{"formula": "Heusler Co2MnGa", "sg": "Fm-3m", "xc": "LDA (VWN)", "mean density of states in a window of roughly ±0.2 eV centred on EF [states/eV per atom]": 0.604, "average electron speed at the Fermi level [10⁵ m/s]": 1.853, "spin polarisation near the Fermi level [%]": 72.73, "maximum atom-resolved spin moment [μB]": 2.654, "lab value": "ordered moment = 3 μB (L21, for Mn)"}
{"formula": "TaVN2", "sg": "Imm2", "case": "-1.5% uniaxial strain along [010]", "xc": "PBE", "lattice parameter a [Å]": 2.884, "length of lattice vector b [Å]": 10.96, "c [Å]": 4.953, "D_calc [g/cm3]": 11.02, "nearest-neighbor distance averaged over all atoms [Å]": 2.116, "shortest V–neighbor distance in the first coordination shell [Å]": 2.117}
{"formula": "AuYO2", "sg": "P3m1", "case": "on the lattice of AuBiO2", "xc": "LAK", "mean density of states in a window of roughly ±0.2 eV centred on EF [states/eV per atom]": 0.242, "average electron speed at the Fermi level [10⁵ m/s]": 2.077}
{"formula": "CdHgZn2S4", "sg": "Cm", "case": "-2.4% biaxial strain in the (010) plane", "xc": "r2SCAN", "longest Hg–neighbour distance in the first coordination sphere [Å]": 2.529, "lattice strain perpendicular to the (010) planes [%]": 2.734}